DFT results

half-Heusler TiPtSn (F-43m) / r²SCAN+rVV10 / K0: 156 GPa
BaMn2O4 (Pbcm) / r²SCAN+U / K0: 82 GPa
Ca2SF2 (P-3m1) / DFT-r2SCAN / K0: 73 GPa
YNiP2 (Pnma) / DFT-r2SCAN / K0: 109 GPa
Rb6MgBr8 (Fm-3m) / DFT-r2SCAN / K0: 14 GPa
Si3As4 (P-43m) / r²SCAN+rVV10 / K0: 68 GPa
CaZnF4 (I41/a) / DFT-r2SCAN / K0: 78 GPa
Ruddlesden-Popper Ba2ZrO4 (I4/mmm) / DFT-r2SCAN / K0: 116 GPa
FeInF6 (R-3) / r²SCAN+U / K0: 23 GPa
MnP-type PtGe (Pnma) / DFT-r2SCAN / K0: 160 GPa
Zr2Co2In (P4/mbm) / DFT-r2SCAN / K0: 122 GPa
Ag3NbTe4 (P-43m) / r²SCAN+rVV10 / K0: 23 GPa